First-principles data

CCSD(T)//ωB97X-D3(BJ) run on gas-phase formation of Ti(SiH3)Cl3 and HCl from TiCl4 and SiH4 by silylation (remark: not checked against measurements) finished: reaction enthalpy ΔH_r (298 K) = 155.8 kJ/mol
CCSD(T)//ωB97X-D3(BJ) run on the gas-phase protolysis RhH(CO)4 + HI → RhI(CO)4 + H2 (remark: the same calculation in ωB97M-V missed its lab check on transition metals' reaction enthalpies) finished: reaction enthalpy ΔH_r (298 K) = -41.3 kJ/mol